First-principles data

We ran transition-state theory on HSE06-D3(BJ)//r2SCAN+rVV10 on the etch step (*O)2SiF2 + PF5(g) → (*O)SiF3 + *OPF4 (PF5 breaking the Si-O back bond; once the site has reacted with 1 HF) on (101) surface of α-cristobalite SiO₂ with a single-silanol density of 4.9 nm⁻² (lateral cell size: 1.63 nm²) (remark: r2SCAN+rVV10 missed its lab check on barriers; a barrierless path may exist) and found that its base-10 logarithm of the reaction rate in s⁻¹ per unoccupied site, starting from the gaseous reactant at 1 Torr and 25 °C is -25.5, its base-10 logarithm of the reaction rate in s⁻¹ per unoccupied site, starting from the gaseous reactant at 1 Torr and 250 °C is -15.1, its base-10 logarithm of the reaction rate in s⁻¹ per unoccupied site, starting from the gaseous reactant at 1 Torr and 600 °C is -9.3, its log10 of the rate constant in s⁻¹ for passage from the adsorbed state through the TS at 25 °C is -18.9, its log10 of the rate constant in s⁻¹ for passage from the adsorbed state through the TS at 250 °C is -6.8 and its log10 of the rate constant in s⁻¹ for passage from the adsorbed state through the TS at 600 °C is -0.4.

We ran transition-state theory on r2SCAN+rVV10 on the reaction GeH4(g) + Cl* → GeH3* + HCl(g) (exchange with a surface group; the two bonds swap partners) at a surface Si atom on chlorine-passivated silicon (110) surface (1.25 nm² simulation cell) (remark: not checked against measurements; includes the strain of a crowded layer) and found that its log₁₀ of the rate of crossing the barrier from the gas, per free site, in s⁻¹, at p = 1 Torr and T = 400 °C is -23.1, its log₁₀ of the rate of crossing the barrier from the gas, per free site, in s⁻¹, at p = 1 Torr and T = 600 °C is -17.2, its log₁₀ of the rate of crossing the barrier from the gas, per free site, in s⁻¹, at p = 1 Torr and T = 800 °C is -13.4 and its log₁₀ of the rate of crossing the barrier from the gas, per free site, in s⁻¹, at p = 1 Torr and T = 1000 °C is -10.8.

When the etch step (*Ge)2SiCl2 + HCl(g) → (*Ge)SiCl3 + *GeH (HCl breaking the Si-Ge back bond; once the site has reacted with 1 Cl2) on Si₀.₅Ge₀.₅(100)-(2×1):Cl (one Cl per dimer atom) (fourfold-coordinated Si, initially 2.03/2.09 Å from its Cl neighbors and 2.37/2.43 Å from its Ge neighbors, 2.37 Å bond dissociates, 1.22 nm² simulation cell) is calculated with transition-state theory on rev-vdW-DF2//r2SCAN+rVV10 (remark: r2SCAN+rVV10 missed its lab check on barriers; a lower path may exist; includes the strain of a crowded layer; one random arrangement of the alloy; other bonds change too), the base-10 logarithm of the reaction rate in s⁻¹ per unoccupied site, starting from the gaseous reactant at 1 Torr and 25 °C is -19.2, the base-10 logarithm of the reaction rate in s⁻¹ per unoccupied site, starting from the gaseous reactant at 1 Torr and 250 °C is -10.0, the base-10 logarithm of the reaction rate in s⁻¹ per unoccupied site, starting from the gaseous reactant at 1 Torr and 600 °C is -5.0, the log10 of the rate constant in s⁻¹ for passage from the adsorbed state through the TS at 25 °C is -12.9 and the log10 of the rate constant in s⁻¹ for passage from the adsorbed state through the TS at 250 °C is -2.7.

When the etch step NF3(g) → F (on 1 Mg) + NF2 (on 3 Mg and 1 O) (NF3 breaking its N-F bond) on pristine MgO(100) (lateral cell size: 1.41 nm²) is calculated with transition-state theory on r2SCAN+rVV10 (remark: not checked against measurements), the base-10 logarithm of the reaction rate in s⁻¹ per unoccupied site, starting from the gaseous reactant at 1 Torr and 25 °C is -9.6, the base-10 logarithm of the reaction rate in s⁻¹ per unoccupied site, starting from the gaseous reactant at 1 Torr and 250 °C is -4.5, the base-10 logarithm of the reaction rate in s⁻¹ per unoccupied site, starting from the gaseous reactant at 1 Torr and 600 °C is -1.6, the log10 of the rate constant in s⁻¹ for passage from the adsorbed state through the TS at 25 °C is -3.6, the log10 of the rate constant in s⁻¹ for passage from the adsorbed state through the TS at 250 °C is 3.5 and the log10 of the rate constant in s⁻¹ for passage from the adsorbed state through the TS at 600 °C is 7.3.

When the etch step SF6(g) → F (on 1 Zr) + F (on 2 Zr) + SF4 (on 1 Zr), where the SF4 is held only through its F, with no bond from its S to the surface (SF6 breaking its S-F bond) on bare monoclinic ZrO2(-111) (1.33 nm² cell) is calculated with transition-state theory on rev-vdW-DF2//r2SCAN+rVV10 (remark: not checked against measurements; its electronic state is in doubt; the path was followed in a higher electronic state), the log10 of the rate per vacant site in s⁻¹ for barrier crossing from the gas phase, 1 Torr and 25 °C is -6.0, the log10 of the rate per vacant site in s⁻¹ for barrier crossing from the gas phase, 1 Torr and 250 °C is -1.6, the log10 of the rate per vacant site in s⁻¹ for barrier crossing from the gas phase, 1 Torr and 600 °C is 1.1, the lg(k/s⁻¹) at 25 °C, reactant already adsorbed is 0.4, the lg(k/s⁻¹) at 250 °C, reactant already adsorbed is 6.4 and the lg(k/s⁻¹) at 600 °C, reactant already adsorbed is 9.7.

When the reaction BCl3(g) + H* → BCl2* + HCl(g) (exchange with a surface group; the two bonds swap partners) at a surface Ge atom on hydrogen-passivated germanium (110) surface (1.36 nm² simulation cell) is calculated with transition-state theory on HSE06-D3(BJ)//r2SCAN+rVV10 (remark: not checked against measurements), the log₁₀ of the rate of crossing the barrier from the gas, per free site, in s⁻¹, at p = 1 Torr and T = 300 °C is -9.7, the log₁₀ of the rate of crossing the barrier from the gas, per free site, in s⁻¹, at p = 1 Torr and T = 400 °C is -7.9, the log₁₀ of the rate of crossing the barrier from the gas, per free site, in s⁻¹, at p = 1 Torr and T = 500 °C is -6.6, the common logarithm of the rate constant in s⁻¹ for the adsorbed reactant to cross the barrier at 300 °C is -2.1, the common logarithm of the rate constant in s⁻¹ for the adsorbed reactant to cross the barrier at 400 °C is 0.1 and the common logarithm of the rate constant in s⁻¹ for the adsorbed reactant to cross the barrier at 500 °C is 1.7.